Computed values

HSE06 predicts that CsBa2TlI6 (R3) has a calculated electronic band gap of 4.80 eV.
r2SCAN predicts that CaMgC4 (Cmmm) has an orientationally averaged electronic relative permittivity εr,∞ of 3.639 and a direction-averaged n(0) of 1.908.
r2SCAN gives potassium lithium tungstate (KLiWO4) (#82) (remark: doubtful: two programs disagree under PBEsol) a conduction-band effective mass of 2.23 m₀.
r2SCAN gives GaAlIn2S4 (#5) an atomic volume of 24.8 Å^3/atom.
r2SCAN predicts that MgZrTa (Cmme) has a B0 of 84 GPa.
PBEsol predicts that GaAlSb2O8 (#3) has a conduction-band effective mass of 0.24 m₀.
vdW-DF2 predicts that Pd4Nb (#87) has a density of states N(E) averaged over approximately EF ± 0.2 eV of 0.831 states/eV per atom.
r²SCAN+SOC predicts that Ag2MgSbS4 (#121) (remark: doubtful: it includes the strain energy of another functional's geometry) has a formation energy per atom of -0.48 eV atom⁻¹.